monoclinic ZrO₂, Nb–N defect pair (Nb(Zr)–N(O)), charge -1, spin 1/2, on the O site with 4 Zr at a mean 2.21 Å, about C1 symmetry, nucleus: Zr with 7 O at 2.05 to 2.28 Å, 3.43 Å from the atom with the most spin
functional: DD-PBE0 on HSE06 geometries
remark: hardly checked against measurements for such a metal; the isotropic part lacks core polarization
axial ⁹¹Zr hyperfine coupling b (A∥ = a + 2b): 0.54 MHz

HfZrO4 (Pc), Ga on Hf's site next to Ta on Hf's site, polar orthorhombic phase, Hf and Zr in alternate (001) planes, charge -1, spin 1/2, about C1 symmetry, nucleus: Zr with 7 O at 2.03 to 2.29 Å, 3.44 Å from the atom with the most spin
functional: r²SCAN on HSE06 geometries
remark: hardly checked against measurements for such a metal; the isotropic part lacks core polarization; in a test radical the isotropic part was over 25% off the all-electron value
axial ⁹¹Zr hyperfine coupling b (A∥ = a + 2b): -0.66 MHz

zircon-type ZrSiO₄, P–N defect pair (P(Si)–N(O)), charge -1, spin 1/2, about C1 symmetry, nucleus: Zr with 8 O at 2.20 to 2.32 Å, with the most spin
functional: PBEsol on HSE06 geometries
remark: hardly checked against measurements for such a metal; this charge is never the stable one; the orbital term is left out, and may be large; the isotropic part lacks core polarization
axial ⁹¹Zr hyperfine coupling b (A∥ = a + 2b): 17.9 MHz